First-principles data

Crystal, Space group, Functional, Result
PbBi2Te2Se2, R-3m, optB86b-vdW, theoretical band gap 0.20 eV
ScNiGe, Pnma, "r²SCAN, from the optical spectrum", plasma energy of the free electrons 3.56 eV
KRh2As2, I4/mmm, "phonons alone in r²SCAN, at 300 K", mean free path of electrons at 300 K in r2SCAN 11.1 nm
Ag3TeI, Cc, r²SCAN+rVV10, formation energy -0.12 eV per atom
HfPd3, Pm-3m, r2SCAN, magnetic moment 0.00 μB per atom
Ag2PbSiS4, Ama2, r2SCAN, magnetic moment 0.00 μB per atom
scheelite-type rubidium periodate, -, DD-r²SCANH with spin-orbit coupling, excess of the least direct gap over the band gap by DD-r2SCANH 0.00 eV
NaLaTa2O7, I-4m2, "r²SCAN, for one domain at 0 K", size of the longitudinal piezoelectric coefficient d along c 0.0 pC/N